| Compound | Symmetry | Theory | Remark | Result |
|---|---|---|---|---|
| ZrMg3 | #123 | SCAN+rVV10 | - | density of states within about 0.2 eV of the Fermi level 0.582 states/eV per atom; mean Fermi velocity 5.148 10⁵ m/s |
| SnCd3S4 | #123 | vdW-DF3-opt1 | - | calculated band gap 0.00 eV |
| ScIn2AsS3 | #8 | r²SCAN | - | highest zone-centre vibration of the computed cell 403.3 cm⁻¹ |
| ordered PbSe0.5S0.25Te0.25 | #6 | r²SCAN | doubtful: it relaxed to a cell whose proportions differ from the given one's by over 8% | formation energy -0.52 eV per atom |
| BaSbO3 | #2 | r²SCAN | - | highest zone-centre vibration of the computed cell 606.2 cm⁻¹ |
| L10 PtV | - | LDA | - | formation energy -0.57 eV per atom |
| NiPdSn | I4/mmm | LDA | - | calculated band gap 0.00 eV |
| Cd5SSe4 | I-4 | PBEsol | doubtful | mean electronic relative permittivity 7.822; mean lattice thermal conductivity at 300 K 8.193 W/(m K); lattice thermal conductivity across the c axis at 300 K 8.247 W/(m K); lattice thermal conductivity along the c axis at 300 K 8.086 W/(m K); mean lattice thermal conductivity at 300 K with a single isotope of each element 8.418 W/(m K); long-wavelength refractive index (mean over directions) 2.797 |